crystal & case & method & remark & q$_{B}$(reacting O, TS) from Bader charge analysis [e] & q$_{B}$(reacting Co, TS) from Bader charge analysis [e] \\
\hline
methylated amorphous SiO2 (a model of SiOCH), with 2.8 Si-CH3 and 1.4 OH per nm², carrying the product of O-H* + CoCp(CO)2 → O-Co(CO)2* + CpH & reaction Co(CO)2* + H2 → CoH(CO)2* + H* (with that H on an atom that held the fragment), cell footprint 1.45 nm² & r2SCAN+rVV10 & one patch of a glass that a learned potential made; the slab may have a lower form & -1.41 & 0.75 \\